BiTaO4 (space group C2/c)
functional: vdW-DF-cx
magnetization M: 0.00 μB per atom